Simulation summary

Formula, Symmetry, System, Method, Remark, Result
solid CoCl2, R-3m, "etch reaction CoCl2(s) + DME(g) → CoCl2(DME)(g) (DME = 1,2-dimethoxyethane)", RPBE//r2SCAN+rVV10, only r2SCAN+rVV10 has a lab check's verdict, overall reaction energy per atom removed 0.11 eV
gaseous W(CO)2(PH3), -, name: dicarbonyl(phosphine)tungsten, PBE0-D3(BJ)//ωB97X-D3(BJ), not checked against measurements, vertical ionization energy 7.28 eV; vertical electron affinity 1.42 eV; adiabatic electron affinity 1.49 eV; anion vertical detachment energy 1.54 eV
"β-Si3N4(0001) surface bearing 6.0 NH2 and 6.0 NH per nm², with adsorbed TaF5", -, 0.67 intact molecules per nm², HSE06-D3//r2SCAN+rVV10, "not checked against measurements; counts from the monomer, though the vapour can be largely dimers", adsorption energy (negative if bound) -1.96 eV
amorphous SiC:H with a hydrogen content of 42 at.% (simulation cell Si40C44H60), -, "reaction Si-Si + HCl → Si-Cl + H-Si of one molecule with one Si-Si bond, one typical scissile bond of 2.39 Å, first coordination shell of the attacked Si: 1 H, 2 C, 1 Si, of the leaving Si: 2 C, 2 Si at 95°, 115° and 130° from the bond", r2SCAN on r2SCAN+rVV10 geometries, not checked against measurements; the glass is a bond-switching model, energy of the molecule beside the bond before it reacts (relative to the free gas and the empty glass) 0.69 eV
pair of neutral Lu and Os atoms in vacuum, -, "lowest electronic state found, head-on collision, vs. center-of-mass energy", scalar-relativistic Hartree-Fock, not checked against measurements, distance of closest approach (at 300 eV) 0.975 Å; distance of closest approach (at 1000 eV) 0.754 Å; distance of closest approach (at 3000 eV) 0.575 Å
slab of orthorhombic Hf0.5Zr0.5O2 between the (001) faces of two tungsten electrodes, -, O atom (bonded to 1 Zr at 1.90 Å and 1 W at 1.91 Å with an angle of 142°; 1.7 Å into the orthorhombic Hf0.5Zr0.5O2 from the electrode's outer plane that the polarization points away from) in a stack, PBEsol ΔSCF on r2SCAN geometries, atoms' shifts narrowly missed their lab check; one small model of the interface; the oxide's binding energies are probably too high, "core-level O 1s binding energy (from the Fermi level, calibrated to one measured line) 530.94 eV"
gas-phase reaction GaCl3(NH2Me) → GaCl3 + MeNH2, -, -, CCSD(T)//PBE0-D3(BJ), -, bond dissociation enthalpy at 298 K 149.2 kJ/mol
"magnesium- and germanium-codoped wurtzite GaN, with 8.33% and 8.33% of cation sites occupied, respectively", -, "fully relaxed, single Ga40Mg4Ge4N48 SQS", DFT-r2SCAN, the same calculation in r2SCAN+rVV10 missed its lab check, optical permittivity perpendicular to c 5.35; optical permittivity along c 5.51
non-crystalline In–Ga–Zn oxide with [In]:[Ga]:[Zn] = 2:1:1, -, "Zn atom (bonded to 4 O; to 3 O without the defect; 3.13 Å from the defect) at an O vacancy holding two H (charge 0; as two H on metals; the missing O was bonded to 3 In and 1 Zn; nearest metals In at 2.0 Å, In at 2.2 Å, In at 2.3 Å, Zn at 3.1 Å and Ga at 3.6 Å)", HSE06 on r2SCAN geometries, "such values missed their lab check; a learned potential made the glass; the sign means little, as η is near 1", quadrupole coupling C_Q of ⁶⁷Zn 20.0 MHz
Ti(CH3)Cl3(ads) + AlH2(ads) → Ti(CH3)Cl2(ads) + AlH2Cl(ads) on Al-terminated γ-TiAl(110), -, -, r2SCAN+rVV10//rev-vdW-DF2, the same calculation in rev-vdW-DF2 missed its lab check; the slab's lower magnetic state isn't used, activation barrier from the separately adsorbed reactants 0.40 eV
a-Ga-Zn-O (cation ratio Ga:Zn = 1:2), -, "O atom (bonded to 1 Ga and 2 Zn at 1.88 to 1.99 Å), quenched sample no. 2, free of defects", DFT-r2SCAN, such values missed their lab check; a learned potential made the glass, quadrupole coupling C_Q of ¹⁷O 5.01 MHz; field-gradient asymmetry η 0.78
bare Cu(111), -, "Cl atom (bonded to 3 Cu of the surface) of the adsorbed product of the step MoCl5 → MoCl4* + Cl*, coverage 1.14 per nm²", r2SCAN ΔSCF on r2SCAN+rVV10 geometries, "its lab check passed, but had no case like this; the product may have lower forms", "core-level Cl 2p3/2 binding energy (from the Fermi level, calibrated to one measured line) 198.29 eV"
"dissociative attachment of a free electron to LaCl3(C2H4) (gas phase, products LaCl2(C2H4)⁻ and Cl)", -, -, r2SCAN-D4//ωB97X-D3(BJ), not checked against measurements, thermochemical threshold energy at 0 K 3.07 eV
m-HfO2, -, "complex formed by a H interstitial and a N substitutional on O (H_i–N_O), lowest-energy configuration for each charge state", DFT-HSE06, not checked against measurements, lowest principal value of the elastic dipole (positive if it expands the crystal) (charge 0) -0.6 eV; middle principal value of the elastic dipole (positive if it expands the crystal) (charge 0) 2.5 eV; highest principal value of the elastic dipole (positive if it expands the crystal) (charge 0) 6.6 eV
gas-phase reaction SnH3(CF3) → SnH2(CF3) + H, -, -, CCSD(T)//PBE0-D3(BJ), -, bond dissociation enthalpy at 298 K 321.1 kJ/mol
a-In-Zn-O (cation ratio In:Zn = 2:1), -, "Zn atom (bonded to 4 O; 3.42 Å from the defect) at an O vacancy (charge 0; the missing O was bonded to 3 In; nearest metals In at 1.4 Å, In at 2.1 Å, In at 2.4 Å, In at 3.3 Å and In at 3.3 Å)", DFT-r2SCAN, such values missed their lab check; a learned potential made the glass, quadrupole coupling C_Q of ⁶⁷Zn 25.3 MHz; field-gradient asymmetry η 0.66
first transition state in the aqueous oxidation of the Si-Si bond of Si(OH)F2-SiH3 (a cluster model of silicon) by H2O2, -, "3 further explicit waters, etchant at 1 mol/L, multistep oxidation; at this point: Si-O forms and H transfer", B3LYP-D4/C-PCM, -, Si-Si distance (bond to the leaving group) 2.350 Å; magnitude of the imaginary frequency 330 cm-1; Si-O distance (forming bond) 1.899 Å; angle between the forming bond and the bond to the leaving group 90 degrees
Ti6O, "P-31m, trigonal", relaxed using the r2SCAN functional, HSE06 + Boltzmann transport with a constant mean free path, the same calculation in r2SCAN missed its lab check; the mean Hall coefficient's sign depends on the scattering that is assumed; so anisotropic that a polycrystal's value can lie far from the mean, ordinary weak-field Hall coefficient at 295 K (negative if electron-like) (field along a) -1.28 ×10⁻¹⁰ m³/C; ordinary weak-field Hall coefficient at 295 K (negative if electron-like) (field along c) 2.48 ×10⁻¹⁰ m³/C; ordinary weak-field Hall coefficient at 295 K (negative if electron-like) (averaged over directions) -0.025 ×10⁻¹⁰ m³/C
"AlMe3 adsorbed on Si(100)-(2×1), with one NH2 and one H on each dimer, and every NH2 on the same side of the row", -, 0.85 intact molecules per nm², r2SCAN+rVV10, -, net Bader charge on the adsorbate -0.01 e; vacuum level shift on adsorption 0.76 eV
the gas-phase ion-pair formation e⁻ + GaCl2(NHtBu) → GaCl2⁻ + NHtBu⁺ (rearranged) + e⁻, -, -, ωB97M-V//ωB97X-D3(BJ), not checked against measurements, thermochemical threshold energy at 0 K 5.25 eV
unmodified tungsten (110), -, "ordered monolayer of the carboxylic acid C12H24O3 (R-COOH → RCOO* + ½ H2, R = 11-hydroxyundecyl), 1-molecule cell, 4.72 molecules/nm²", r2SCAN+rVV10 on rev-vdW-DF2 geometries, not checked against measurements, "reaction energy per molecule (from the uncoated surface and the gas, negative if favourable) -3.24 eV; work function of the uncoated surface 5.02 eV"
non-crystalline In–Ga–Zn oxide with [In]:[Ga]:[Zn] = 10:1:1, -, "random atom, free of defects", HSE06 ΔSCF on r2SCAN geometries, not checked against measurements; a learned potential made the glass, "core-level O 1s binding-energy shift (relative to its element's mean in the defect-free film, mean over the 5 sites where it's bonded to 3 In and 1 Ga) 0.16 eV; core-level O 1s binding-energy shift (relative to its element's mean in the defect-free film, mean over the 4 sites where it's bonded to 3 In and 1 Zn) 0.28 eV; core-level O 1s binding-energy shift (relative to its element's mean in the defect-free film, mean over the 8 sites where it's bonded to 4 In) 0.00 eV; core-level Zn 2p binding-energy shift (relative to its element's mean in the defect-free film, mean over 8 sites) 0.01 eV; core-level Zn 2p binding-energy shift (relative to its element's mean in the defect-free film, lowest of 8 sites) -0.23 eV; core-level Zn 2p binding-energy shift (relative to its element's mean in the defect-free film, highest of 8 sites) 0.43 eV"
bare a-InGaZnO4, -, "reaction H2 → H* + H* (dissociative adsorption), lateral cell size 1.16 nm²", RPBE//r2SCAN+rVV10, not checked against measurements; a product with both H on O may be much lower; one patch of a glass that a learned potential made, reaction energy (from the separated reactants to the product) -0.40 eV
gaseous CH2ClCH2Cl, -, "name: 1,2-dichloroethane", ωB97M-V//ωB97X-D3(BJ), not checked against measurements, adiabatic electron affinity (the anion is in loosely held pieces) 0.52 eV